{"formula": "InGaZnO4 (amorphous, low density, 4.75 g/cm³)", "case": "O atom (bonded to 2 In, 1 Ga and 1 Zn at 1.81 to 2.41 Å), quenched sample no. 8, free of defects", "xc": "r²SCAN with semicore states", "remark": "such values missed their lab check; a learned potential made the glass", "quadrupole coupling C_Q of ¹⁷O [MHz]": -3.39}